First-principles data

Compound; Space group; System; Theory; Remark; E_f [eV]
TaRu3B; Pm-3m, no. 221; neutral interstitial Ta (Ta_i), 40-atom cell, from the pure elements; SG4; doubtful: it includes the strain energy of another functional's geometry; 4.78
Hg3Zn5S8; Pm, no. 6; neutral vacancy on the Hg sublattice (V_Hg) (site 3 of 3), 32-atom cell, from the pure elements; PBEsol; doubtful; 2.50
Gd2Si2O7; P2_1/c, no. 14; neutral vacancy on the O sublattice (V_O) (site 4 of 4), 44-atom cell, from the pure elements; PBEsol; -; 5.90
MgZn6O7; Imm2, no. 44; neutral interstitial O (O_i), 28-atom cell, from the pure elements; optB88-vdW; doubtful: it includes the strain energy of another functional's geometry; 1.42
MnPtNi2; P4/mmm; neutral O interstitial, 32-atom cell, from the pure elements; PBEsol; -; -0.65
In3Al2Sb5; Cm, no. 8; neutral vacancy on the Sb sublattice (V_Sb) (site 2 of 5), 30-atom cell, from the pure elements; r²SCAN; doubtful; 2.59
Ba3LaAu4; P4/mmm, no. 123; neutral La on the Ba site (La_Ba) (8-fold site), 32-atom cell, from the pure elements; PET-OMat-S (machine-learned potential); -; -0.08
Y3NiGa3Si2; P31m, no. 157; neutral vacancy on the Si sublattice (V_Si), 27-atom cell, from the pure elements; r2SCAN+rVV10; -; 1.31